{"formula": "ordered W0.5Mo0.5O3", "sg": "No. 129", "xc": "PBE", "lowest zone-center optical phonon frequency (negative if imaginary) [cm-1]": -798.3}
{"formula": "AgCo", "sg": "No. 59", "case": "on the lattice of AgAl", "xc": "MACE-MPA-0 (machine-learned potential)", "lowest zone-center optical phonon frequency (negative if imaginary) [cm-1]": -51.55}
{"formula": "PdFe", "sg": "No. 123", "case": "on the lattice of NiFe", "xc": "EAM (force field)", "lowest zone-center optical phonon frequency (negative if imaginary) [cm-1]": 219.3}
{"formula": "tungsten disulphide", "sg": "No. 194", "case": "+2% uniaxial strain along [11-20], other dimensions held", "xc": "GFN1-xTB (tight binding)", "lowest zone-center optical phonon frequency (negative if imaginary) [cm-1]": 21.06}